Calculated properties

- rearranged form of amorphous HfO2 with F, after replacing 2.5 O per nm² by 2 F each, reaction O(surface) + 2 HF(g) → 2 F(surface) + H2O(g), 1.20 nm² cell: r2SCAN+rVV10 (remark: not checked against measurements; a rebuilt layer, which a real surface needn't reach; one patch of a glass that a learned potential made; the slab may be too thin) average reaction energy from zero to this coverage -1.69 eV, mean energy of reaction for raising the coverage from 1.7 per nm² to this value -1.69 eV